DFT results

With r2SCAN+rVV10, we obtain for SnTe (tin monotelluride) (R3m) a magnetization M of 0.00 μ_B/atom. With HSE, we obtain for LiCdScO₃ (Imm2) a magnetization M of 0.00 μ_B/atom. With r²SCAN, we obtain for La₃LuO (Pm3̄m) a magnetization M of 0.00 μ_B/atom. With r²SCAN, we obtain for HfNbMo₄ (P4/mmm) a magnetization M of 0.00 μ_B/atom. With r2SCAN+rVV10, we obtain for K₂Pb₂As₄S₉ (P1) a magnetization M of 0.00 μ_B/atom. With r²SCAN, we obtain for Bi(TeO₃)F (P2₁/m) a magnetization M of 0.00 μ_B/atom. With r2SCAN+rVV10, we obtain for Rb4AgAu3 (Im-3m) a magnetization M of 0.00 μ_B/atom. With r2SCAN+rVV10, we obtain for TlRhSe₂ (R3̄m) a magnetization M of 0.00 μ_B/atom. With r²SCAN, we obtain for CsNbS₂ (R3m) a magnetization M of 0.00 μ_B/atom. Calculations on BaSi6 (C2/m) with r2SCAN+rVV10 yield a magnetization M of 0.00 μ_B/atom. With r2SCAN+rVV10, we obtain for InMo6S8 (R-3) a magnetization M of 0.00 μ_B/atom. With r2SCAN+rVV10, we obtain for NaHS (sodium bisulfide) (R3m) a magnetization M of 0.00 μ_B/atom. Calculations on BaPb₂BrF₅ (P4/nmm) with r²SCAN yield a magnetization M of 0.00 μ_B/atom. With r2SCAN+rVV10, we obtain for KNaSe₃ (Cmc2₁) a magnetization M of 0.00 μ_B/atom. With r²SCAN, we obtain for Zr5Pb3N (P63/mcm) a magnetization M of 0.00 μ_B/atom. With r2SCAN+rVV10, we obtain for NaAuTe₂ (Cmcm) a magnetization M of 0.00 μ_B/atom. With r2SCAN+rVV10, we obtain for Cu₂WSe₄ (copper tungsten selenide) (P4̄2m) a magnetization M of 0.00 μ_B/atom. Calculations on Na11Si6As5Te22 (C2) with r2SCAN+rVV10 yield a magnetization M of 0.00 μ_B/atom. Calculations on TiPdGe (Pnma) with r²SCAN yield a magnetization M of 0.00 μ_B/atom. Calculations on YMg2In (P4/mmm) with r²SCAN yield a magnetization M of 0.00 μ_B/atom. With GGA-PBEsol, we obtain for GeSb2O5 (C2/c) a magnetization M of 0.00 μ_B/atom. Calculations on ThCr2Si2-type SrCo₂P₂ (I4/mmm) with r²SCAN (remark: the magnetic order is undecided) yield a magnetization M of 0.23 μ_B/atom. Calculations on LuYRh₂ (Fm3̄m) with GGA-PBEsol yield a magnetization M of 0.00 μ_B/atom. Calculations on Cd(NH₃)₂Br₂ (Cmm2) with HSE06+D3 yield a magnetization M of 0.00 μ_B/atom. With r²SCAN, we obtain for CaNiGe (Pnma) a magnetization M of 0.00 μ_B/atom. With r²SCAN, we obtain for ZrNCl (zirconium chloronitride) (P4/nmm) a magnetization M of 0.00 μ_B/atom. With HSE, we obtain for KF₃ (I4/mcm) a magnetization M of 0.00 μ_B/atom. With r2SCAN+rVV10, we obtain for PbTaSe₂ (P6̄m2) a magnetization M of 0.00 μ_B/atom. With r²SCAN, we obtain for SrCa₂In₂Ge (Cmcm) a magnetization M of 0.00 μ_B/atom. Calculations on TlAs (R3̄m) with GGA-PBE yield a magnetization M of 0.00 μ_B/atom. With r²SCAN, we obtain for InBO₂ (R3̄m) a magnetization M of 0.00 μ_B/atom. With r2SCAN+rVV10, we obtain for LiSbF6 (R-3) a magnetization M of 0.00 μ_B/atom.